[transition-state theory on r²SCAN+rVV10] amorphous SiO2 slab with an areal density of 4.1 OH per nm², etch step (*O)SiF3 + HCl(g) → *OH + SiClF3(g) (HCl breaking the last Si-O back bond; once the site has reacted with 2 HF), at a site where one Si atom starts bonded to F at 1.57, F at 1.57, F at 1.57, O at 1.59 Å, 1.45 nm² cell (remark: this method missed its lab check on barriers; one patch of a glass that a learned potential made; one site of one small amorphous model; the surface is metastable, as it has a lower form): log10 of the pseudo-first-order rate constant in s⁻¹ per free site, from the gas at 1 Torr and 25 °C = -12.9, log10 of the pseudo-first-order rate constant in s⁻¹ per free site, from the gas at 1 Torr and 250 °C = -6.6, log10 of the pseudo-first-order rate constant in s⁻¹ per free site, from the gas at 1 Torr and 600 °C = -3.1, base-10 logarithm of the forward rate constant in s⁻¹ at 25 °C, with the adsorbed state as the initial state = -12.6, base-10 logarithm of the forward rate constant in s⁻¹ at 250 °C, with the adsorbed state as the initial state = -2.0, base-10 logarithm of the forward rate constant in s⁻¹ at 600 °C, with the adsorbed state as the initial state = 3.7
[transition-state theory on r²SCAN+rVV10] bare Si(001)-(2×1) surface, biaxial strain −1.5%, reaction Si2H6(g) → SiH3* + SiH3* (dissociative adsorption; the two halves go to facing atoms of two dimer rows) at whichever two nearby dimer atoms give the lowest path (bare Si and bare Si), 2.29 nm² cell (remark: this method missed its lab check on barriers; a state with two lone dangling bonds may have a lower, spin-polarized form): lg(r/s⁻¹) per free surface site, gas → TS, 1 Torr, 400 °C = 2.0, lg(r/s⁻¹) per free surface site, gas → TS, 1 Torr, 600 °C = 2.1, lg(r/s⁻¹) per free surface site, gas → TS, 1 Torr, 800 °C = 2.1, lg(r/s⁻¹) per free surface site, gas → TS, 1 Torr, 1000 °C = 2.2, base-10 logarithm of the rate constant (s⁻¹) at 400 °C, with the adsorbed state as the initial state = 8.4, base-10 logarithm of the rate constant (s⁻¹) at 600 °C, with the adsorbed state as the initial state = 9.3
[transition-state theory on HSE06-D3(BJ)//r²SCAN+rVV10] clean InAs(001) β2(2×4), reaction AsH3(g) → AsH2* + H* (dissociative adsorption) at the two atoms of one dimer (bare As and bare As), the dimer is a top one, 2.96 nm² cell (remark: r2SCAN+rVV10 missed its lab check on barriers; the saddle may be that of another motion): lg(r/s⁻¹) per free surface site, gas → TS, 1 Torr, 400 °C = -1.0, lg(r/s⁻¹) per free surface site, gas → TS, 1 Torr, 550 °C = -0.2, lg(r/s⁻¹) per free surface site, gas → TS, 1 Torr, 700 °C = 0.4, log10 of the rate constant in s⁻¹ from an intermediate at 400 °C = 1.4, log10 of the rate constant in s⁻¹ from an intermediate at 550 °C = 3.5, log10 of the rate constant in s⁻¹ from an intermediate at 700 °C = 4.9
[transition-state theory on ωB97M-V//r²SCAN+rVV10] bare rutile TiO2(110), etch step SOCl2(g) → Cl (on 1 Ti) + SOCl (on 1 O and 1 Ti) (SOCl2 breaking its S-Cl bond), 1.15 nm² cell (remark: not checked against measurements; sensitive to the slab's thickness): log10 of the pseudo-first-order rate constant in s⁻¹ per free site, from the gas at 1 Torr and 600 °C = 2.9, base-10 logarithm of the forward rate constant in s⁻¹ at 25 °C, with the adsorbed state as the initial state = 3.7, base-10 logarithm of the forward rate constant in s⁻¹ at 250 °C, with the adsorbed state as the initial state = 7.2, base-10 logarithm of the forward rate constant in s⁻¹ at 600 °C, with the adsorbed state as the initial state = 9.1
[transition-state theory on rev-vdW-DF2//r²SCAN+rVV10] H-covered Ge(111), reaction SiH4(g) + H* → SiH3* + H2(g) (exchange with a surface group; the molecule's Si atom gives one of its own H atoms to the leaving group, and takes the surface's) at a surface Ge atom, 1.25 nm² cell (remark: not checked against measurements): lg(r/s⁻¹) per free surface site, gas → TS, 1 Torr, 300 °C = -12.9, lg(r/s⁻¹) per free surface site, gas → TS, 1 Torr, 400 °C = -10.1, lg(r/s⁻¹) per free surface site, gas → TS, 1 Torr, 500 °C = -8.0
[transition-state theory on rev-vdW-DF2//r²SCAN+rVV10] otherwise H-terminated 4H-SiC(000-1) with bilayer steps, reaction GeH4(g) → GeH3* + H* (dissociative adsorption; GeH3 goes to the C atom and H to the Si atom) at an atom of a step's edge and a top atom bonded to it (bare Si and bare C), 2.62 nm² cell (remark: r2SCAN+rVV10 missed its lab check on barriers): lg(r/s⁻¹) per free surface site, gas → TS, 1 Torr, 1100 °C = 2.3, lg(r/s⁻¹) per free surface site, gas → TS, 1 Torr, 1350 °C = 2.5, lg(r/s⁻¹) per free surface site, gas → TS, 1 Torr, 1600 °C = 2.6
[transition-state theory on RPBE//r²SCAN+rVV10] clean Ru(0001), reaction NH3 → NH2* + H* (dissociative adsorption), 1.01 nm² cell (remark: r2SCAN+rVV10 missed its lab check on barriers): lg(r/s⁻¹) per free surface site, gas → TS, 1 Torr, 300 °C = -3.4, lg(r/s⁻¹) per free surface site, gas → TS, 1 Torr, 400 °C = -2.5, base-10 logarithm of the rate constant (s⁻¹) at 100 °C, with the adsorbed state as the initial state = -3.7, base-10 logarithm of the rate constant (s⁻¹) at 200 °C, with the adsorbed state as the initial state = -0.4, base-10 logarithm of the rate constant (s⁻¹) at 300 °C, with the adsorbed state as the initial state = 1.8, base-10 logarithm of the rate constant (s⁻¹) at 400 °C, with the adsorbed state as the initial state = 3.4
[transition-state theory on HSE06-D3(BJ)//r²SCAN+rVV10] 2×1 reconstruction of the clean Si(001) surface, reaction SiH3Cl(g) → SiH2Cl* + H* (dissociative adsorption) at the two atoms of one dimer (bare Ge and bare Ge), 2.36 nm² cell (remark: r2SCAN+rVV10 missed its lab check on barriers): lg(r/s⁻¹) per free surface site, gas → TS, 1 Torr, 400 °C = 1.6, lg(r/s⁻¹) per free surface site, gas → TS, 1 Torr, 600 °C = 1.7, lg(r/s⁻¹) per free surface site, gas → TS, 1 Torr, 800 °C = 1.8, lg(r/s⁻¹) per free surface site, gas → TS, 1 Torr, 1000 °C = 1.9, base-10 logarithm of the rate constant (s⁻¹) at 400 °C, with the adsorbed state as the initial state = 7.9, base-10 logarithm of the rate constant (s⁻¹) at 600 °C, with the adsorbed state as the initial state = 8.7
[transition-state theory on rev-vdW-DF2//r²SCAN+rVV10] α phase of the clean GaAs(001)-c(4×4) surface, reaction SiH4(g) → SiH3* + H* (dissociative adsorption; SiH3 goes to the As atom and H to the Ga atom) at the two atoms of one dimer (bare Ga and bare As), the dimer is the middle one of its block, 1.28 nm² cell (remark: r2SCAN+rVV10 missed its lab check on barriers): lg(r/s⁻¹) per free surface site, gas → TS, 1 Torr, 400 °C = -3.4, lg(r/s⁻¹) per free surface site, gas → TS, 1 Torr, 550 °C = -2.2, lg(r/s⁻¹) per free surface site, gas → TS, 1 Torr, 700 °C = -1.3, base-10 logarithm of the rate constant (s⁻¹) at 400 °C, with the adsorbed state as the initial state = 4.1, base-10 logarithm of the rate constant (s⁻¹) at 550 °C, with the adsorbed state as the initial state = 5.5
[transition-state theory on rev-vdW-DF2//r²SCAN+rVV10] β-Si3N4(0001) terminated with 6.0 NH2 and 6.0 NH groups per nm², reaction N-H* + SiH3(NMe2) → N-SiH3* + HNMe2 (first ligand exchange), 1.50 nm² cell (remark: r2SCAN+rVV10 missed its lab check on barriers): log_10 r for barrier crossing from the gas phase (r in s⁻¹ per unoccupied site, p = 1 Torr, T = 100 °C) = -9.3, log_10 r for barrier crossing from the gas phase (r in s⁻¹ per unoccupied site, p = 1 Torr, T = 200 °C) = -7.3, log_10 r for barrier crossing from the gas phase (r in s⁻¹ per unoccupied site, p = 1 Torr, T = 300 °C) = -5.9, log_10 r for barrier crossing from the gas phase (r in s⁻¹ per unoccupied site, p = 1 Torr, T = 400 °C) = -5.0, log_10 k(100 °C) for barrier crossing by the adsorbed reactant (k in s⁻¹) = -1.6, log_10 k(200 °C) for barrier crossing by the adsorbed reactant (k in s⁻¹) = 1.2
[transition-state theory on ωB97M-V//r²SCAN+rVV10] fluorinated m-HfO2(-111) with 18.3 F/nm², ligand transfer F* + Hhfac → hfac* + HF, which hands hfac to a top Hf atom (originally bonded to 5 F and 3 O), 1.31 nm² cell (remark: r2SCAN+rVV10 missed its lab check on barriers; the barrier may be largely the molecule's release from another site; the starting site has a lower form; the surface is metastable, as it has a lower form): log10 of the pseudo-first-order rate constant in s⁻¹ per free site, from the gas at 1 Torr and 150 °C = -5.3, log10 of the pseudo-first-order rate constant in s⁻¹ per free site, from the gas at 1 Torr and 250 °C = -4.5, log10 of the pseudo-first-order rate constant in s⁻¹ per free site, from the gas at 1 Torr and 350 °C = -3.9, base-10 logarithm of the forward rate constant in s⁻¹ at 150 °C, with the adsorbed state as the initial state = -0.9, base-10 logarithm of the forward rate constant in s⁻¹ at 250 °C, with the adsorbed state as the initial state = 1.7, base-10 logarithm of the forward rate constant in s⁻¹ at 350 °C, with the adsorbed state as the initial state = 3.4